Simulation summary

| Crystal | System | Theory | Remark | Absolute IR intensity A per cell (E ∥ surface, both directions summed) [km/mol] |
|---|---|---|---|---|
| hydroxylated α-cristobalite SiO2(101) (single silanols, 4.9 OH/nm²) | band of the O-H stretch of OH bonded to Si (one mode per cell) at the reacting site before the step O-SiMe3* + SiH2Cl2 → O-SiH2Cl* + SiMe3Cl (earlier: SiMe3(NMe2) binds at O-H and loses NMe2 as HNMe2), simulation cell of 1.6 nm² | PBEsol | not checked against measurements; rough, from few k-points | 250 |